{"formula": "monoclinic HfO₂", "case": "Y-on-Hf substitution neighboring a N-on-O substitution, charge -1, spin 1/2, on the O site with 4 Hf at a mean 2.20 Å, about C1 symmetry, nucleus: Y with 6 O at 2.14 to 2.32 Å and 1 N at 2.45 Å, part of the defect, 2.45 Å from the atom with the most spin", "xc": "r2SCAN on HSE06 geometries", "remark": "this charge is never the stable one", "N↑ − N↓ in the atom's Voronoi cell [electrons]": 0.032}